Computed values

HISS gives a neutral Ti vacancy in Ti2Pd2InSb (space group Fdd2) (24-atom cell) a calculated highest occupied to lowest unoccupied eigenvalue gap of 0.000 eV. DFT-PBEsol gives Mg incorporated on the Cu sublattice in monoclinic Cu2GeSeTe2 (space group Cm) (1-in-12 replacement) a calculated highest occupied to lowest unoccupied eigenvalue gap of 0.000 eV.